Calculated properties

Q: What does r²SCAN give for the (110) face of Rh₈Ru [I4/mmm, No. 139]?
A: The surface energy is 2.6 J/m2.